Computed values

r²SCAN predicts that AuScGeS3 (Cmcm) has a 5d-projected electron count per Au site in the occupied bands of 9.5, a gold 5d band centre (filled states only, valence band top at zero) of -4.18 eV, a 3d-projected electron count per Sc site in the occupied bands of 1.6, a 4s-projected electron count per Ge site in the occupied bands of 1.8, a germanium 4s band centre (filled states only, valence band top at zero) of -7.17 eV and a 4p-projected electron count per Ge site in the occupied bands of 1.9.
r²SCAN predicts that Ti4Ni3Pd (R-3m) has a 3d-projected electron count per Ti site in the occupied bands of 2.9, a centroid of the occupied Ti 3d PDOS (EF = 0) of -2.14 eV, a 3d-projected electron count per Ni site in the occupied bands of 8.8, a centroid of the occupied Ni 3d PDOS (EF = 0) of -2.39 eV, a 4d-projected electron count per Pd site in the occupied bands of 9.2 and a centroid of the occupied Pd 4d PDOS (EF = 0) of -4.27 eV.
r²SCAN gives Pd3Au2In4 (C2/m) a 5p-projected electron count per In site in the occupied bands of 2.0 and a centroid of the occupied In 5p PDOS (EF = 0) of -3.82 eV.
r²SCAN predicts that Ca2NiPt3Ga4 (P-4m2) has a 4p-projected electron count per Ga site in the occupied bands of 2.4 and a centroid of the occupied Ga 4p PDOS (EF = 0) of -3.45 eV.
r2SCAN+rVV10 gives Ag3PSe4 (I-42m) a 4d-projected electron count per Ag site in the occupied bands of 9.8, a silver 4d band centre (filled states only, valence band top at zero) of -3.53 eV, a 3p-projected electron count per P site in the occupied bands of 2.9, a 4p-projected electron count per Se site in the occupied bands of 4.6 and a selenium 4p band centre (filled states only, valence band top at zero) of -3.12 eV.
r2SCAN+rVV10 gives PoAt2Br6 (C2/c) a 6p-projected electron count per Po site in the occupied bands of 2.7, a 6p-projected electron count per At site in the occupied bands of 4.8, an astatine 6p band centre (filled states only, valence band top at zero) of -1.61 eV, a 4p-projected electron count per Br site in the occupied bands of 5.3 and a bromine 4p band centre (filled states only, valence band top at zero) of -2.74 eV.
r²SCAN gives Hf2Mo3Al4 (Fmmm) a 5d-projected electron count per Hf site in the occupied bands of 3.0, a centroid of the occupied Hf 5d PDOS (EF = 0) of -1.89 eV, a 4d-projected electron count per Mo site in the occupied bands of 5.3, a centroid of the occupied Mo 4d PDOS (EF = 0) of -2.43 eV, a 3p-projected electron count per Al site in the occupied bands of 2.1 and a centroid of the occupied Al 3p PDOS (EF = 0) of -3.24 eV.
r²SCAN predicts that SrCaAgGa (F-43m) has a 4d-projected electron count per Ag site in the occupied bands of 9.9, a centroid of the occupied Ag 4d PDOS (EF = 0) of -4.67 eV, a 4s-projected electron count per Ga site in the occupied bands of 1.7, a centroid of the occupied Ga 4s PDOS (EF = 0) of -5.70 eV, a 4p-projected electron count per Ga site in the occupied bands of 3.2 and a centroid of the occupied Ga 4p PDOS (EF = 0) of -1.00 eV.